Calculated properties

Within r²SCAN+rVV10, isolated Al atom on substrate-free 1H-WSe2 single layer with a through-thickness Se divacancy, one Se atom missing from each face at the same lateral site (remark: this method missed its lab check) is found to have a binding energy at the most stable site, relative to the free atom (positive = bound) of 2.29 eV, an energy of the transition state for crossing the sheet, with the free atom as zero of -0.36 eV, a lowest-energy-site energy with respect to bulk aluminum of 1.44 eV, an energy change on moving one Al atom from the bulk to the transition state for crossing the sheet of 3.38 eV, a most favorable site energy, adatom on the perfect sheet as reference of -1.34 eV and a transition-state energy for passing through the sheet, relative to an adatom on the pristine sheet of 0.59 eV.
Within PBEsol on rescaled r²SCAN geometries, the interstitial C-C pair in cubic copper (space group Fm-3m) (108-site supercell, 2.83 Å apart, sharing 2 host neighbours, each C beside 6 Cu) (remark: not checked against measurements) is found to have a binding energy Eb (positive values indicate an attractive interaction) of -0.343 eV.